{"compound": "RbAg2Zn2Br7", "space_group": "R32", "method": "r2SCAN+rVV10 shifted to the HSE06 gap", "ordinary-ray index of refraction at a wavelength of 589 nm": 1.72, "n (E ∥ c, λ = 589 nm)": 1.63}
{"compound": "NiPdO3", "space_group": "C2/c", "method": "r2SCAN+U shifted to the HSE06 gap", "refractive index at 589 nm for light polarized at 18° to a": 3.31, "n_b(589 nm)": 3.36, "index of refraction at 589 nm for light polarized 22° from the c-axis": 3.43}
{"compound": "B2S3", "space_group": "Cc", "method": "r2SCAN shifted to the HSE06 gap", "index of refraction for a-polarized light (589 nm)": 2.64, "refractive index at 589 nm normal to the ab plane": 2.67, "n_b(589 nm)": 2.69}
{"compound": "K2PdP2", "space_group": "#63", "method": "r2SCAN+rVV10 shifted to the HSE06 gap", "index of refraction for a-polarized light (589 nm)": 2.72, "n_b(589 nm)": 3.66, "n (E ∥ c, λ = 589 nm)": 4.17}
{"compound": "SrCuScTe2Se", "space_group": "#63", "method": "r2SCAN+rVV10 shifted to the HSE06 gap", "index of refraction for a-polarized light (589 nm)": 3.47, "n_b(589 nm)": 3.37, "n (E ∥ c, λ = 589 nm)": 3.47}
{"compound": "Cs2Mg(SeO3)2", "space_group": "#166", "method": "r2SCAN shifted to the HSE06 gap", "ordinary-ray index of refraction at a wavelength of 589 nm": 1.85, "n (E ∥ c, λ = 589 nm)": 1.72}
{"compound": "SrHgI2", "space_group": "#166", "method": "r2SCAN+rVV10 shifted to the HSE06 gap", "ordinary-ray index of refraction at a wavelength of 589 nm": 2.03, "n (E ∥ c, λ = 589 nm)": 2.07}
{"compound": "Y2MnCrO6", "space_group": "#14", "method": "r2SCAN+U shifted to the HSE06 gap", "refractive index at 589 nm for light polarized at 10° to a": 2.17, "index of refraction at 589 nm for light polarized 11° from the c-axis": 2.41, "n_b(589 nm)": 2.45}
{"compound": "Tl3CdNp2O9", "space_group": "#164", "method": "r2SCAN shifted to the HSE06 gap", "ordinary-ray index of refraction at a wavelength of 589 nm": 2.67, "n (E ∥ c, λ = 589 nm)": 2.61}
{"compound": "KTlAl2Br8", "space_group": "#148", "method": "r2SCAN+rVV10 shifted to the HSE06 gap", "ordinary-ray index of refraction at a wavelength of 589 nm": 1.82, "n (E ∥ c, λ = 589 nm)": 1.83}
{"compound": "Zn3(VO)2(PO4)4", "space_group": "#42", "method": "r2SCAN shifted to the HSE06 gap", "index of refraction for a-polarized light (589 nm)": 1.86, "n_b(589 nm)": 1.92, "n (E ∥ c, λ = 589 nm)": 1.82}
{"compound": "Ra2SbI", "space_group": "R-3m", "method": "r2SCAN+rVV10 shifted to the HSE06 gap", "ordinary-ray index of refraction at a wavelength of 589 nm": 2.92, "n (E ∥ c, λ = 589 nm)": 2.77}
{"compound": "La2CuScTe5", "space_group": "#36", "method": "r2SCAN+rVV10 shifted to the HSE06 gap", "index of refraction for a-polarized light (589 nm)": 3.81, "n_b(589 nm)": 4.31, "n (E ∥ c, λ = 589 nm)": 4.10}
{"compound": "JDF-L1 (Na2TiSi4O11·2H2O)", "method": "r2SCAN shifted to the HSE06 gap", "ordinary-ray index of refraction at a wavelength of 589 nm": 1.55, "n (E ∥ c, λ = 589 nm)": 1.58}
{"compound": "RbLiPbO2", "space_group": "#12", "method": "r2SCAN+rVV10 shifted to the HSE06 gap", "refractive index at 589 nm for light polarized at 39° to a": 1.95, "index of refraction at 589 nm for light polarized 44° from the c-axis": 2.06, "n_b(589 nm)": 2.09}
{"compound": "2H delafossite AuAlO2", "method": "r2SCAN shifted to the HSE06 gap", "ordinary-ray index of refraction at a wavelength of 589 nm": 3.27, "n (E ∥ c, λ = 589 nm)": 2.39}
{"compound": "Fr2PtF6", "space_group": "#164", "method": "r2SCAN shifted to the HSE06 gap", "ordinary-ray index of refraction at a wavelength of 589 nm": 1.65, "n (E ∥ c, λ = 589 nm)": 1.63}
{"compound": "BaLaCuS3", "space_group": "#62", "method": "r2SCAN+rVV10 shifted to the HSE06 gap", "index of refraction for a-polarized light (589 nm)": 2.46, "n_b(589 nm)": 2.60, "n (E ∥ c, λ = 589 nm)": 2.62}
{"compound": "Sr3Fe2(SeO3)6", "space_group": "R-3c", "method": "r2SCAN+U shifted to the HSE06 gap", "ordinary-ray index of refraction at a wavelength of 589 nm": 1.96, "n (E ∥ c, λ = 589 nm)": 1.83}
{"compound": "LiAlTeSe", "space_group": "#9", "method": "r2SCAN+rVV10 shifted to the HSE06 gap", "index of refraction at 589 nm for light polarized 22° from the c-axis": 2.41, "n_b(589 nm)": 2.43, "refractive index at 589 nm for light polarized at 58° to a": 2.46}
{"compound": "niobium oxide dichloride", "space_group": "#5", "method": "r2SCAN+rVV10 shifted to the HSE06 gap", "refractive index n at 589 nm for polarisation normal to (100)": 2.11, "n_b(589 nm)": 2.38, "n (E ∥ c, λ = 589 nm)": 2.84}
{"compound": "MnBPO4(OH)2", "space_group": "#152", "method": "r2SCAN+U shifted to the HSE06 gap", "ordinary-ray index of refraction at a wavelength of 589 nm": 1.62, "n (E ∥ c, λ = 589 nm)": 1.64}
{"compound": "SnVSbO6", "space_group": "#163", "method": "r2SCAN+U shifted to the HSE06 gap", "ordinary-ray index of refraction at a wavelength of 589 nm": 2.18, "n (E ∥ c, λ = 589 nm)": 2.03}
{"compound": "CsAgSnF6", "space_group": "#149", "method": "r2SCAN shifted to the HSE06 gap", "ordinary-ray index of refraction at a wavelength of 589 nm": 1.43, "n (E ∥ c, λ = 589 nm)": 1.42}
{"compound": "ordered Hf0.75Zr0.25O2", "space_group": "#2", "method": "r2SCAN shifted to the HSE06 gap", "index of refraction at 9° to the b-axis for a wavelength of 589 nm": 2.06, "n (E ∥ c, λ = 589 nm)": 2.13, "refractive index at 589 nm for light polarized almost perpendicular to the bc plane": 2.14}
{"compound": "BiCuCr2O8", "space_group": "#119", "method": "r2SCAN+U shifted to the HSE06 gap", "ordinary-ray index of refraction at a wavelength of 589 nm": 2.68, "n (E ∥ c, λ = 589 nm)": 2.63}
{"compound": "MnZrSe3", "space_group": "C2/m", "method": "r2SCAN shifted to the HSE06 gap", "index of refraction at 23° to the b-axis for a wavelength of 589 nm": 3.60, "index of refraction at 589 nm for light polarized 34° from the c-axis": 3.67, "refractive index at 589 nm for light polarized at 44° to a": 4.04}
{"compound": "Ag2PdPt3S8", "space_group": "#10", "method": "r2SCAN shifted to the HSE06 gap", "refractive index at 589 nm for light polarized at 5° to a": 3.62, "principal refractive index at 589 nm (axis nearly normal to the ab plane)": 4.38, "n_b(589 nm)": 4.16}
{"compound": "Sr2NiRhO6", "space_group": "I4/m", "method": "r2SCAN+U shifted to the HSE06 gap", "ordinary-ray index of refraction at a wavelength of 589 nm": 3.25, "n (E ∥ c, λ = 589 nm)": 3.53}
{"compound": "KZnScS3", "space_group": "#63", "method": "r2SCAN shifted to the HSE06 gap", "index of refraction for a-polarized light (589 nm)": 2.43, "n_b(589 nm)": 2.23, "n (E ∥ c, λ = 589 nm)": 2.41}
{"compound": "NiMnTeO6", "space_group": "#102", "method": "r2SCAN+U shifted to the HSE06 gap", "ordinary-ray index of refraction at a wavelength of 589 nm": 2.71, "n (E ∥ c, λ = 589 nm)": 2.93}
{"compound": "Zr3(AsO4)4(O2)2", "space_group": "#2", "method": "r2SCAN shifted to the HSE06 gap", "refractive index at 589 nm for light polarized at 21° to a": 1.67, "index of refraction at 589 nm for light polarized 12° from the c-axis": 1.69, "index of refraction at 24° to the b-axis for a wavelength of 589 nm": 1.74}